Crystal & Functional & Remark & Electron barrier [eV] & Hole barrier [eV] \\
\hline
VSe2/PdSe2 monolayer contact & r2SCAN+rVV10 with HSE06 band edges & this method failed a lab check: a barrier's change between two contacts, against spectra & 1.45 & 0.791 \\
P63/mmc Mo2GaC(0001) on Cmc21 Si2N2O(110) & r2SCAN+rVV10 with HSE06 band edges & this method failed a lab check: a barrier's change between two metals on one substrate & 3.75 & 2.90 \\
Fm-3m Ir(111) on Fm-3m Rb2PtCl6(111) & r2SCAN+rVV10 with HSE06 band edges & this method failed a lab check: a barrier's change between two metals on one substrate & 0.437 & 2.58 \\
cubic C (110) with a PdAs2 (110) overlayer & r2SCAN+rVV10 with HSE06 band edges & this method failed a lab check: a barrier's change between two metals on one substrate & 3.97 & 1.33 \\